Crystal & System & Method & Remark & Energy cost of removal at the easiest site found, with any ligands abstracted from the surface [eV] \\
\hline
initially bare α-MoO3(010), after adsorbing 1.5 HBr per nm² & removal of one surface atom as H2O(g), 1.29 nm² cell & HSE06//r2SCAN+rVV10 & not checked against measurements; an upper bound; the slab may be too thin & 1.12 \\